Simulation summary

orthorhombic ordered Cs$_{0.5}$Li$_{0.5}$CuBr$_2$ (I222) by SOGGA11-X => computed max. energy gap near E$_F$ 5.697 eV, computed ε(lowest unoccupied) − ε(highest occupied) 5.697 eV
OII-HfO$_2$ by SCAN0 => computed max. energy gap near E$_F$ 5.995 eV, computed ε(lowest unoccupied) − ε(highest occupied) 5.995 eV [measured: HfO2 (phase not stated): band gap = 5.68 eV]
trigonal SrGeV$_2$O$_8$ (P-3), neutral missing vanadium atom (Va$_{V}$), 36 atoms per supercell by DFT-HSE06 => computed max. energy gap near E$_F$ 2.247 eV, computed ε(lowest unoccupied) − ε(highest occupied) 2.247 eV, total magnetization of the cell 1 μ_B, largest local magnetic moment (spin contribution) 0.584 μ_B
Cu2HgSiS3Te (Cm) by HSE12s => computed max. energy gap near E$_F$ 1.363 eV, computed ε(lowest unoccupied) − ε(highest occupied) 1.363 eV
monoclinic CsNaHgTe$_2$ (C2/m) by HISS => computed max. energy gap near E$_F$ 2.757 eV, computed ε(lowest unoccupied) − ε(highest occupied) 2.757 eV
orthorhombic Fr$_2$CdSe$_2$ (Ibam), neutral H in an interstitial position (H$_{i}$), 30 atoms per supercell by DFT-HSE06 => computed max. energy gap near E$_F$ 1.581 eV, computed ε(lowest unoccupied) − ε(highest occupied) 1.581 eV, total magnetization of the cell 1 μ_B, largest local magnetic moment (spin contribution) 0.770 μ_B
KLiBr2 (Cmcm) by DD-r2SCANH => computed max. energy gap near E$_F$ 7.422 eV, computed ε(lowest unoccupied) − ε(highest occupied) 7.422 eV
trigonal ordered ZrSnS$_{2.5}$Se$_{1.5}$ (P3m1) by rSCAN => computed max. energy gap near E$_F$ 0.840 eV, computed ε(lowest unoccupied) − ε(highest occupied) 0.840 eV